Formula	Space group	Case	Theory	Lowest q = 0 optical phonon frequency ν_opt (minus sign if imaginary) [cm^-1]
CoMo	No. 123	+2% biaxial strain parallel to (001), zero out-of-plane strain	HSE06	159.4
γ-SeO2	No. 26	-	HSE06+D3(BJ)	28.20